Formula	Symmetry	Case	Functional	Remark	Result	measured
antiferrodistortive strontium titanate	-	+2% uniaxial deformation along [001], cell otherwise fixed	DFT-PBEsol	-	energy relative to the unstrained cell 4.744 meV/atom; uniaxial stress, positive in tension 6.242 GPa	-
Cd2HgS3	P3m1	-	DFT-PBE	-	calculated band gap 0.33 eV	-
Cu2NiCrF7	Imma	-	PBE+U	-	net magnetic moment 0.09 μB per atom	-
Tl$_{2}$CdSe$_{2}$O$_{6}$	R$\bar{3}$m	constrained to the K$_{2}$CdSe$_{2}$O$_{6}$ lattice	DFT-PBE	-	hole mass (harmonic mean over directions) 1.453 m_e	-
Ni2AuAg	Pmm2	-	SevenNet-0 (machine-learned potential)	-	volume 14.6 Å³ per atom	-
hafnium titanate (HfTiO$_{4}$)	P$\bar{4}$m2	-	DFT (LDA)	-	calculated band gap 2.39 eV	HfTiO4 (orthorhombic, Pbcn): optical gap = 3.42 eV (film, annealed, indirect allowed transition, XPS Hf:Ti 0.38:0.62, optical absorption)
HfWO$_{5}$	Pm	(100)-plane biaxial strain: +3%	DFT-PBE	-	lattice constant a 3.877 Å; lattice constant b 3.940 Å; lattice constant c 6.861 Å; density 7.190 g/cm³; mean distance to the nearest neighbour 1.925 Å; shortest distance from W to its first shell of neighbours 1.800 Å	-
AuHg	P6$_{3}$/mmc	constrained to the AuSn lattice	DFT-r2SCAN	-	density of states within about 0.2 eV of the Fermi level 0.228 states/eV per atom; mean Fermi velocity 12.01 10⁵ m/s	-
MgAgAs-type LuNiSb	-	(111)-plane biaxial strain: +3.6%	DFT-PBEsol	without LO-TO splitting	highest zone-center phonon frequency 203 cm⁻¹	-
Zr$_{3}$C$_{2}$	P6$_{3}$/mmc	-	PET-MAD-S 1.6 (machine-learned potential)	-	elastic constant C11 279.0 GPa; elastic constant C12 59.60 GPa; elastic constant C13 56.38 GPa; elastic constant C33 293.2 GPa; elastic constant C44 -32.18 GPa	-
Co2PdPtNi2	P3m1	+1.6% uniaxial strain along [0001], other dimensions held	r2SCAN+rVV10	-	net magnetic moment 1.00 μB per atom	-
AuBiTe$_{2}$	R3m	-	DFT-PBEsol	doubtful	lattice constant c 23.34 Å	-
ThRu$_{2}$	Fd$\bar{3}$m	-	CHGNet 0.3.0 (machine-learned potential)	-	lowest optical phonon at the zone centre (negative if imaginary) -92.09 cm⁻¹	-
NaSbS$_{3}$	R3c	-	LAK	-	calculated smallest direct gap 0.630 eV	-
Sc3TlC	Pm-3m	-	WC	-	calculated band gap 0.00 eV	-
KI	Fm-3m	-	DFT (LDA)	-	bulk modulus 16 GPa	bulk modulus = 11.7 GPa (NaCl structure, 298 K, adiabatic)
lithium bismuthide (Li$_{3}$Bi)	P6$_{3}$/mmc	-	DFT-PBE	without LO-TO splitting	highest zone-center phonon frequency 396 cm⁻¹	-
Sn$_{2}$BiTaO$_{6}$	Pmm2	-	DFT-PBE	-	calculated band gap 1.64 eV	-
HgCr2S4	Fd-3m	-3% uniaxial strain along [001]	DFT-PBE	-	density of states within about 0.4 eV of the Fermi level 0.072 states/eV per atom; spin polarisation near the Fermi level 36.62 %; largest spin moment on one atom 2.865 μB	unstrained HgCr2S4 (Fd-3m): ordered moment = 2.71 μB (for Cr, 4.2 K)
InMnO$_{3}$	P6$_{3}$/mmc	spin-unpolarized	DFT-PBEsol	-	density of states within about 0.2 eV of the Fermi level 0.891 states/eV per atom; energy relative to the ferromagnetic start 1116 meV per Mn atom	-
Pb$_{3}$ZrTi$_{2}$O$_{9}$	P4mm	(001)-plane biaxial strain: +1.5%	SevenNet-l3i5 (machine-learned potential)	doubtful: it relaxed to a cell whose proportions differ from the given one's by over 8%	energy relative to the unstrained cell 1.501 meV/atom; mean in-plane stress, positive in tension 1.025 GPa	-
Sm$_{3}$MnAu$_{5}$	R$\bar{3}$	-	DFT-PBE	-	formation energy -0.68 eV per atom	-
Pb$_{2}$HfTiO$_{6}$	P4/mmm	-	DFT-HSE06	-	calculated smallest direct gap 3.597 eV	-
GeSiS$_{4}$	I$\bar{4}$	+3.6% uniaxial deformation along [110], cell otherwise fixed	DFT-HSE06	-	calculated smallest direct gap 3.662 eV	-